First-principles data

| Crystal | Space group | Case | Method | Result |
|---|---|---|---|---|
| Al$_{3}$PAs$_{2}$ | #156 | (11$\bar{2}$0) facet, 9.9 Å slab | r2SCAN+D3(BJ) | electron affinity 4.5 eV |
| ordered Mg$_{0.5}$Cd$_{0.5}$S | #156 | (11$\bar{2}$0) facet, 4.1 Å slab | PBEsol | mean distance to the nearest neighbour 2.393 Å; distance between the film's outermost nuclei 2.475 Å; shortest distance between two atoms 2.370 Å |